First-principles data

formula	symmetry	system	functional	remark	result
trigonal Cl$_{6}$HgRbTl	P312	constrained to the CsHgTlCl$_{6}$ lattice	r2SCAN+SOC	doubtful	directional harmonic mean hole mass ⟨1/m$_{h}$*⟩⁻¹ 5.017 mₑ
monoclinic Cu$_{9}$Ni	Cm	-2% [001] uniaxial strain	PBEsol	-	average DOS within approximately ±0.2 eV of the Fermi level 0.377 states/eV per atom; energy relative to the unstrained structure 1.936 meV/atom; uniaxial stress σ (positive in tension) -2.603 GPa
MgLi5Mn3Ni3	Imm2	-	PBEsol+DMFT	-	computed energy gap 0.00 eV
orthorhombic AsGaIn$_{2}$P$_{2}$	Immm	pressurized to 15 GPa	PBEsol	-	average DOS within approximately ±0.2 eV of the Fermi level 0.439 states/eV per atom
tetragonal scandium disilicide	I4/mmm	-	sX-LDA	-	average DOS within approximately ±0.2 eV of the Fermi level 0.692 states/eV per atom; mean Fermi speed 6.575 10⁵ m/s
tetragonal ordered InAs$_{0.875}$Sb$_{0.125}$	P$\bar{4}$m2	+1.2% biaxial strain parallel to (001)	HSE12	-	computed energy gap 0.42 eV
hexagonal La$_{3}$Mg$_{3}$NiPd$_{2}$	P$\bar{6}$2m	-	PET-OMat-S (machine-learned potential)	-	heat of formation -0.53 eV atom⁻¹
cubic CGa$_{2}$Ti$_{6}$	Fm$\bar{3}$m	-	PBEsol	-	heat of formation -0.50 eV atom⁻¹
tetragonal Al$_{2}$InZr	P4/mmm	-	vdW-DF2	-	heat of formation -0.19 eV atom⁻¹
orthorhombic Fe$_{3}$NiO$_{6}$	Cmmm	-4.5% strain along [001], no Poisson relaxation	HSE06	-	computed energy gap 0.00 eV
Fe2P2O7	C2/m	-	PBE0	doubtful: this method may have relaxed the cell to another structure than the given one	computed energy gap 2.04 eV
monoclinic Ag$_{2}$HfS$_{2}$Se	C2/m	-	r2SCAN	-	average volume per atom 22.7 Å³/atom